DFT results

| Formula | Space group | Functional | Remark | Result |
|---|---|---|---|---|
| CaAuP | Cmcm | PET-OMat-S (machine-learned potential) | - | frequency of the highest optical mode at Γ in the computed cell 313.9 cm-1 |
| CdMgZnSSe2 | Cc | PBE0-1/3 | - | frequency of the highest optical mode at Γ in the computed cell 341.2 cm-1; E_mix (ref. CdZn2SSe2 and CdMg2SSe2, both Imm2) 3.757 meV atom⁻¹ |
| AuNiSn4 | P4/mmm | PET-OMat-S (machine-learned potential) | - | frequency of the highest optical mode at Γ in the computed cell 146.5 cm-1 |
| HfZr2S4Se2 | Cm | HSE06+D3 | - | frequency of the highest optical mode at Γ in the computed cell 323.2 cm-1; E_mix (ref. Hf3S4Se2 and Zr3S4Se2, both P31m) 0.523 meV atom⁻¹ |
| Al2SbBi | P-4m2 | DFT-LDA | - | frequency of the highest optical mode at Γ in the computed cell 336.0 cm-1 |
| HfTaIn4 | P4/mmm | MACE-MPA-0 (machine-learned potential) | - | frequency of the highest optical mode at Γ in the computed cell 169.8 cm-1; E_mix (ref. HfIn2 and TaIn2, both P4/mmm) -1.120 meV atom⁻¹ |
| scheelite-type SrMoO4 | I41/a | DFT (PBEsol) | - | frequency of the highest optical mode at Γ in the computed cell 881.4 cm-1 |
| CaIn2Sb | C2/m | DFT (PBEsol) | doubtful: the k-mesh, or the interpolation on it, may be too coarse | frequency of the highest optical mode at Γ in the computed cell 184.6 cm-1 |
| Ba2I3Br | P-4m2 | PBEsol+D3 | - | frequency of the highest optical mode at Γ in the computed cell 102.7 cm-1; E_mix (ref. BaI2 and BaBr2, both Fm-3m) 18.17 meV atom⁻¹ |
| TiTaCu4 | Immm | PET-OMat-S (machine-learned potential) | - | frequency of the highest optical mode at Γ in the computed cell 294.6 cm-1 |
| K2HgBrCl3 | Cm | r2SCAN meta-GGA | - | frequency of the highest optical mode at Γ in the computed cell 252.4 cm-1 |
| Ba2SeS | P4/mmm | DFT (PBEsol) | - | frequency of the highest optical mode at Γ in the computed cell 174.6 cm-1 |
| SrLaI5 | C2/c | DFT (PBEsol) | - | frequency of the highest optical mode at Γ in the computed cell 143.3 cm-1 |
| Ga4B2N4AsP | Cm | HSE06 hybrid DFT | - | frequency of the highest optical mode at Γ in the computed cell 839.6 cm-1; E_mix (ref. Ga2BN2P and Ga2BN2As, both Imm2) 1.695 meV atom⁻¹ |
| HfSnO4 | C2/c | DFT (PBEsol) | - | frequency of the highest optical mode at Γ in the computed cell 716.0 cm-1 |
| Sb3AsS2Se4 | Cm | r2SCAN+D3(BJ) | - | frequency of the highest optical mode at Γ in the computed cell 244.7 cm-1 |